According to DD-PBE0 on HSE06 geometries, Hf-site Mo (MoHf) in monoclinic HfO2 (0 charge state, S = 1, near-C1 symmetry) has a total hafnium spin population of 0.04 electrons, a total molybdenum spin population of 1.63 electrons and a total oxygen spin population of 0.34 electrons.
According to transition-state theory on HSE06-D3(BJ)//r2SCAN+rVV10, the reaction HfCl4 → HfCl3* + Cl* (opening one of the surface's Si-N bonds) on F/NH-terminated amorphous Si3N4 (4.3 F nm⁻², 4.3 NH nm⁻²) (cell footprint 1.16 nm², gas pressure set to 10 Pa) (remark: r2SCAN+rVV10 missed its lab check on sticking probabilities; its edge-sharing tetrahedra may be unusually reactive; one patch of a glass that a learned potential made; the saddle covers only part of the step; the slab has a lower form; with estimated vibrations) has a log k (base 10, k in s⁻¹) for the surface reaction from the adsorbed state at 250 °C of -0.1.
According to r2SCAN+rVV10, AsH3 on F-terminated monoclinic ZrO2(-111), 18.0 F per nm² (not dissociated, surface concentration 0.75E14 cm-2) (remark: the surface is metastable, as it has a lower form; a bond of the surface opens) has an adsorbate charge state from Bader charge analysis (net charge, electron gain negative) of 0.15 e and a ΔE_vac on adsorption of -0.41 eV.
According to DFT-r2SCAN, interstitial Si in HfSi (space group Pnma) (remark: not checked against measurements) has an effective E_f of the defect in stoichiometric material at 300 °C of 4.86 eV.
According to r2SCAN+rVV10, polar orthorhombic ZrO2 (space group 29) with cation-site Sr at 6.25% and compensating O vacancies on 3.12% of the O sublattice (unstressed, disorder represented by a single Zr30Sr2O62 quasirandom cell) (remark: not checked against measurements) has an isotropic aggregate bulk modulus, (KV + KR)/2 of 191 GPa and an arithmetic mean of the Voigt and Reuss shear moduli of 93 GPa.
At the RPBE on r2SCAN+rVV10 geometries level, a shorted capacitor of polar (Pca21) Hf0.5Zr0.5O2 (001) between N-ended NbN(111) electrodes (8 cation planes thick, ordered alloy, rock-salt NbN strained to fit the film, abrupt single-domain model, polarization counted from cubic fluorite) (remark: not checked against measurements; an electrode reconstructed) shows an Ez in the film (+z along the out-of-plane polarization) of 7.4 MV/cm.
At the optB88-vdW//rev-vdW-DF2 level, the reaction HI* → H* + I* on Si-terminated TiSi(210) (axes b < c < a) (remark: not checked against measurements) shows a reaction energy with each species adsorbed separately of -1.14 eV.
According to HSE06 on r2SCAN geometries, an O atom (neighbours Zn at 1.99 Å (which has 4 O), In at 2.18 Å (5 O), In at 2.20 Å (4 O), In at 2.21 Å (6 O); 3.35 Å from the defect) at an O vacancy holding one H (charge 0; as H on metal; the missing O was bonded to 2 In and 2 Zn; nearest metals Zn at 1.9 Å, In at 2.0 Å, Zn at 2.0 Å, In at 2.5 Å and In at 3.5 Å) in amorphous phase of In-Ga-Zn-O with 2:1:3 cation stoichiometry (remark: a learned potential made the glass; it may ionize in a larger cell; this form is never the stable one in HSE06) has an atomic s spin population ρs in the PAW sphere of 0.016 electrons and a p-projected spin density integrated over the atomic PAW sphere of 0.058 electrons.
According to PBE0-D3(BJ) on r2SCAN+rVV10 geometries, the reaction Si-C + NH3 → Si-NH2 + H-C of one molecule with one Si-C bond in amorphous SiOCN with 11% H (modelled as Si40O40N18C10H14) (at one 1.84 Å bond picked as typical, with the attacked Si bonded to 1 O and 3 C, and the leaving C to 2 H and 2 Si at angles of 105°, 109° and 114° to the bond) (remark: barely checked against measurements; the glass is a bond-switching model; probably about 0.2 eV too low, to judge by coupled cluster on molecules) has a TS energy (relative to the isolated molecule and bare glass) of 2.57 eV.
According to RPBE//rev-vdW-DF2, SiH3I adsorbed on the (111) facet of CoSi2 with Si as the terminating layer (remark: the same calculation in rev-vdW-DF2 missed its lab check) has a surface binding energy of the adsorbate, Eb (negative if bound) of 0.16 eV and a formation energy (gas-phase references: SiH4, HI, H2) of -0.45 eV.
At the ωB97M-V//ωB97X-D3(BJ) level, the gas-phase dissociation GaMe(OSiH3) → Ga(OSiH3) + CH3 (remark: not checked against measurements) shows a bond dissociation energy D_0 of 0.74 eV.
At the PBE0-D3(BJ) level, the gas-phase reaction [AlH2(SH)]2 → 2 AlH2(SH) (remark: not checked against measurements) shows a dissociation enthalpy at 298 K of 168.0 kJ mol⁻¹ and a ΔS_rxn at 298 K and 1 bar of 183 J/(mol K).
According to r2SCAN with half a core hole, an O atom (neighbours Zn at 1.95 Å (which has 4 O), In at 2.09 Å (6 O), In at 2.16 Å (6 O), In at 2.26 Å (6 O)) in amorphous In-Ga-Zn oxide (In:Ga:Zn = 2:1:2) (defect-free, quenched sample 2, 1 eV broadening, energy scale calibrated to ZnO's measured peak) (remark: such values missed their lab check; a learned potential made the glass) has an oxygen K-edge photoabsorption onset (defined by σ reaching 0.25 Mb) of 531.90 eV, an O K-edge XAS intensity-weighted average energy (IWAE, 528–548 eV) of 538.67 eV, an O K-edge XANES peak energy (peak 1 of 2) of 534.2 eV and an E_peak (O K-edge XAS, 2nd of 2 peaks) of 539.8 eV.
At the transition-state theory on r2SCAN+rVV10 level, tetrakis(ethylmethylamido)hafnium adsorbed on a full inhibitor layer of butylphosphonic acid (bound by BuPO3H2 → PC4H10O3* + ½ H2; 5.4 per nm²) on clean Cu(111) surface (cell footprint 1.48 nm², gas pressure set to 10 Pa) (remark: not checked against measurements; with estimated vibrations) shows a log₁₀ of the equilibrium fractional surface coverage of the undissociated molecule at 250 °C, reactions excluded of -11.8.
According to PBE0-D3(BJ)//ωB97X-D3(BJ), the product-side complex on the gas-phase ligand-exchange pathway from Al(CH3)2Cl + Al(C2H5)3 to Al(C2H5)(CH3)Cl + Al(C2H5)2(CH3) (S = 0) (remark: not checked against measurements) has a relative enthalpy at 298 K (vs. separated reactants) of -111.6 kJ mol⁻¹.
At the r2SCAN with spin–orbit coupling + Boltzmann transport with a constant mean free path level, LaAuCd (space group P-62m) (r2SCAN structure) (remark: the same calculation in r2SCAN missed its lab check; a component's sign depends on the scattering that is assumed) shows an ordinary Hall coefficient R0 at 295 K in a weak field parallel to a (negative for electron-like carriers) of 0.541 ×10⁻¹⁰ m³/C, a normal Hall coefficient at 295 K in a weak magnetic field parallel to c (negative for n-type conduction) of 2.83 ×10⁻¹⁰ m³/C and an orientation-averaged normal Hall coefficient at 295 K (low field, negative for n-type conduction) of 1.30 ×10⁻¹⁰ m³/C.
According to optB88-vdW//rev-vdW-DF2, the transfer of one hydrogen atom from SiH4* to the surface, leaving SiH3*, on Ni/Si-terminated NiSi(111) with Si preadsorbed at an areal density of 2.6 nm⁻² (lateral cell area: 1.16 nm²) (remark: the same calculation in rev-vdW-DF2 missed its lab check on clean surfaces' barriers; the clean surface's value is doubtful; it binds differently on the clean surface) has a difference in gas-referenced transition-state energy between the covered and clean surfaces (covered − clean) of 0.16 eV.
At the transition-state theory on rev-vdW-DF2//r2SCAN+rVV10 level, tricarbonyl(trimethylenemethane)ruthenium adsorbed on a full inhibitor layer of (dimethylamino)trimethylsilane (bound by SiMe3(NMe2) + H* → SiC3H9* + C2H7N; 2.7 per nm²), less one molecule per cell, on amorphous Al2O3 with 7.2 OH per nm² (1.11 nm² cell, gas at 10 Pa) (remark: not checked against measurements; one patch of a glass that a learned potential made; the slab has a lower form; with estimated vibrations) shows a log₁₀ of the equilibrium fractional surface coverage of the undissociated molecule at 250 °C, reactions excluded of -8.7.
According to DFT-r2SCAN, an O atom (bonded to 1 In, 1 Ga and 1 Zn; 3.12 Å from the defect) at interstitial H (charge +1; as a hydroxyl; nearest metals Zn at 2.5 Å, In at 2.5 Å, Zn at 2.7 Å, In at 2.8 Å and Ga at 3.5 Å) in amorphous phase of In-Ga-Zn-O with 3:1:2 cation stoichiometry (remark: such values missed their lab check; a learned potential made the glass; includes a lasting rearrangement of the glass; the sign means little, as η is near 1) has an oxygen-17 quadrupolar coupling C_Q of -4.19 MHz and a quadrupolar asymmetry of 0.99.
According to transition-state theory on rev-vdW-DF2//r2SCAN+rVV10, the reaction Mo(NtBu)2(NMe2)2 → Mo(NtBu)(NMe2)2* + NtBu* (Mo(NtBu)2(NMe2)2 = bis(tert-butylimido)bis(dimethylamido)molybdenum) on clean Mo(110) surface (cell footprint 1.54 nm², gas pressure set to 10 Pa) (remark: this method missed its lab check on sticking probabilities) has an Arrhenius activation energy for reaction from the adsorbed state (250 °C) of 0.47 eV, a log k (base 10, k in s⁻¹) for the surface reaction from the adsorbed state at 250 °C of 9.2, a log10 of the back-reaction rate constant in s⁻¹ at 250 °C of 1.0 and a log10 of the reaction probability at 250 °C of 0.0.
At the r2SCAN with spin–orbit coupling + Boltzmann transport level, face-centered cubic Ir shows a phonon-limited electrical resistivity at 295 K of 5.33 μΩ-cm, a phonon-limited electrical resistivity at 373 K of 6.86 μΩ-cm and a phonon-limited electrical resistivity at 673 K of 12.7 μΩ-cm.
According to HSE06//r2SCAN+rVV10, partially I-substituted Si(100)-(2×1):H (one H per dimer atom, 0.8 H nm⁻² exchanged for I) (A = 1.18 nm² per surface cell) (remark: r2SCAN+rVV10 missed its lab check on level shifts) has a surface-modification-induced change in vacuum level relative to the electrostatic potential at the slab center of 0.21 eV.
According to HISS, an N DB with three Al back bonds near the Al2O3/(0001) Al0.25Ga0.75N interface (1.1 Å into the Al0.25Ga0.75N from interface 2, the N face, (000-1), of Al0.25Ga0.75N against Al2O3, total charge 0, reaction: N• + H2 → N-H + H) (remark: one path at one site in one model; the start was held apart, and is no minimum; the H2 is bound to the site; the released atom ends up bonded, not free; not checked against measurements) has a formation energy of the initial state from the neutral dangling bond and gas-phase H2 of 0.66 eV.
At the HSE06 on r2SCAN+rVV10 geometries level, brookite TiO2 with 2 Te for Ti in 8 formula units (one quasi-random cell, stress-free, space group Pc) (remark: not checked against measurements; the brookite cell's phonons weren't tested) shows a theoretical bandgap of 3.09 eV.